{"compound": "Co3Ni3Cu", "space_group": "R3m", "system": "Pd substituting for Co (next to 9 Co and 3 Ni), 8.33% Pd", "method": "r²SCAN", "density of states within about 0.4 eV of the Fermi level [states/eV per atom]": 0.922, "spin polarisation near the Fermi level [%]": -68.72, "net spin moment of the cell [μB]": 28.88, "largest spin moment on one atom [μB]": 1.975}